* BaCaGe [Pnma]: hybrid DFT (HSE06) calculated smallest direct band-gap energy Eg,dir 0.67 eV
* CaCrF5 [C2/c]: r²SCAN+rVV10 E_f -3.6 eV atom⁻¹
* Na2Sr(OH)2S·6H2O [P4mm], gap: HSE06, wavelength: 589, thickness: 500: r²SCAN+rVV10 with independent particles and HSE06's gap, where absorption reaches 1 per μm photon energy at which the absorption coefficient reaches 1 μm⁻¹ 4.25 eV
* Gd2MnFeC4 [Pm]: DFT (r2SCAN) (remark: the magnetic order is undecided) largest local moment 7.02 Bohr magnetons, spontaneous magnetization 1.12 T, modulus of the electron spin polarization P(EF) 38 %, energy of the lowest non-ferromagnetic order relative to the ferromagnetic state -37 meV per magnetic atom
* ordered BaAs0.5P2.5 [Cm]: DFT (r2SCAN) net spin moment 0.0 μB/atom
* Li2CdSiS4 [I-4]: HSEsol E_f -1.1 eV atom⁻¹
* Be11Al2C7 [R3m]: a learned potential, on a structure that the potential relaxed and DFT didn't volume after relaxation with a machine-learning interatomic potential instead of DFT 7.52 Å3/atom, E_f (MLIP energy and geometry, not DFT-relaxed) -0.292 eV atom⁻¹, ML-potential decomposition energy (negative if stable, structure relaxed by the potential and not by DFT) 45 meV per atom
* Sm3Os [Pnma]: DFT (r2SCAN) atomic volume 28 Å3/atom
* BaRuH8 [I422]: DFT (r2SCAN) crystallographic density Dx 3.93 g/cm³, energy relative to the most stable decomposition products -26 meV per atom, crystal binding energy relative to isolated atoms 3.03 eV atom⁻¹
* Cs3Ag3Sb2 [R-3m]: hybrid DFT (HSE06) calculated smallest direct band-gap energy Eg,dir 1.96 eV, crystallographic density Dx 5.18 g/cm³
* chalcopyrite LiInSe2 [I-42d]: r²SCANh net spin moment 0.0 μB/atom
* NaCuS2 [P4/nmm]: DFT (r2SCAN) atomic volume 20 Å3/atom